## SbVSe4, sheet
PBE results
remark: not the ground state; doubtful
total magnetic moment per atom: 0.2 μB per atom